First-principles data

We ran GGA-PBEsol on SnHfSr₂O₆ in #87 (fixed Sr₂TiSnO₆ cell) and found that its mean distance to the closest neighbouring atom is 2.110 Å and its average distance from the Hf site to its 6 nearest neighbors is 2.029 Å.

We ran GGA-PBEsol on PbHfMgSrO₆ in #25 (fixed SrMgHfTiO₆ cell) and found that its mean distance to the closest neighbouring atom is 2.040 Å and its average distance from the Pb site to its 5 nearest neighbors is 2.042 Å.

When ZrHf₄N₅ in #166 ((010) biaxial strain, ε∥ = +3%, ε⊥ = 0) is calculated with GGA-PBEsol, the mean distance to the closest neighbouring atom is 2.273 Å, the shortest Hf–X distance (X in the first shell) is 2.246 Å and the longest Hf bond length in the first coordination shell is 2.323 Å.

We ran GGA-PBE on Al₃TiRu₂ in #47 (fixed Ru₂CoAl₃ cell) and found that its mean distance to the closest neighbouring atom is 2.502 Å and its average distance from the Ti site to its 8 nearest neighbors is 2.609 Å.

We ran GGA-PBE on an isolated sheet of NbTe₂ and found that its mean distance to the closest neighbouring atom is 2.814 Å, its vertical distance between the top and bottom atoms is 4.249 Å, its lattice constant a is 3.389 Å, its cell length b is 6.661 Å and its average distance from the Nb site to its 8 nearest neighbors is 2.906 Å.

When an isolated sheet of Sn₃ZrS₇Se is calculated with GGA-PBE, the mean distance to the closest neighbouring atom is 2.568 Å, the vertical distance between the top and bottom atoms is 3.124 Å, the lattice constant a is 7.452 Å, the cell length b is 12.92 Å and the average distance from the Zr site to its 6 nearest neighbors is 2.627 Å.

We ran GGA-PBE on InLuSr₂ in #225 (fixed Sr₂LaIn cell) and found that its mean distance to the closest neighbouring atom is 3.676 Å and its average distance from the Lu site to its 8 nearest neighbors is 3.676 Å.

We ran GGA-PBE on WN2 in P63/mmc (+2.4% uniaxial strain along [0001], other dimensions held) and found that its mean distance to the closest neighbouring atom is 1.663 Å, its shortest W–X distance (X in the first shell) is 2.123 Å and its longest W bond length in the first coordination shell is 2.123 Å.